Simulation summary

The (110) facet of Fe2AlSi [P4/mmm, no. 123] (slab thickness = 15.7 Å) was studied in DFT-LDA (remark: doubtful: it includes the strain energy of another functional's geometry), where its surface energy equals 2.86 J/m².